CaAu2Al4Si [P4/nmm] | r2SCAN | optical reflectivity R at 450 nm 48 % | optical reflectivity R at 550 nm 44 % | optical reflectivity R at 633 nm 42 % | optical reflectivity R at 650 nm 42 %
Au4Ba2Ge3Sb [P-4m2] | r2SCAN | optical reflectivity R at 450 nm 49 % | optical reflectivity R at 550 nm 47 % | optical reflectivity R at 633 nm 48 % | optical reflectivity R at 650 nm 50 %
In5CoHo [P4/mmm] | r2SCAN | optical reflectivity R at 450 nm 62 % | optical reflectivity R at 550 nm 66 % | optical reflectivity R at 633 nm 59 % | optical reflectivity R at 650 nm 58 %
In3Ag8Y [P3m1] | r2SCAN | optical reflectivity R at 450 nm 73 % | optical reflectivity R at 550 nm 77 % | optical reflectivity R at 633 nm 78 % | optical reflectivity R at 650 nm 78 %